First-principles data

Calculations on Hf3Ru3GeSi2 (P-62m) with r2SCAN meta-GGA yield an electron occupation of the 5d subshell per hafnium atom of 3.0, a hafnium 5d band centre (filled states only, Fermi level at zero) of -2.96 eV, an electron occupation of the 4d subshell per ruthenium atom of 7.4, a ruthenium 4d band centre (filled states only, Fermi level at zero) of -2.71 eV, an electron occupation of the 4s subshell per germanium atom of 1.3 and a germanium 4s band centre (filled states only, Fermi level at zero) of -10.03 eV.